DFT results

K2CaCdSb2 in P-4m2, +1.2% uniaxial strain along [100] by DFT (PBEsol) → min. optical phonon freq. at Γ (imag. as negative) 70.47 1/cm
Ga2AlP2As in P3m1, +3.6% biaxial strain in the (0001) plane by DFT (LDA) → theoretical Eg 0.6 eV
ZrWSeTe3 in P3m1 by rVV10 → formation enthalpy -0.4 eV/atom
MgIn₂GeN₄ in I4̄2m by PET-OMat-S (machine-learned potential) → volume per atom 14 Å³/atom
Ga₂SSe₂ in Imm2, biaxial ε∥ = +1%, (001) plane by DFT (r2SCAN) → elastic strain energy 1.054 meV/atom, half-trace of the in-plane stress tensor (compression negative) 0.755 GPa
NbVF₆ in I4/mmm, biaxial ε∥ = +1.5%, (001) plane by hybrid DFT (HSE06) → largest atomic spin magnetic moment 2.440 μB, elastic strain energy 5.191 meV/atom, half-trace of the in-plane stress tensor (compression negative) 3.201 GPa
RuSi in Pnma by DFT (r2SCAN) → D(E) averaged from about 0.4 eV below to about 0.4 eV above EF 0.618 states/eV per atom
Sc₂NiZn₃ in R3̄m by DFT (PBEsol) → resistivity ρ at 300 K 34 uOhm cm